| Formula | Symmetry | System | Theory | Average DOS within approximately ±0.4 eV of the Fermi level [states/eV per atom] |
|---|---|---|---|---|
| CaFeRuSi₂ | #119 | Os_Fe, 1-in-5 replacement | r²SCAN | 0.623 |